Within r2SCAN, cubic Al1 Cu1 Ni1 Sc1 [F-43m, No. 216] is found to have a calculated bandgap of 0.00 eV.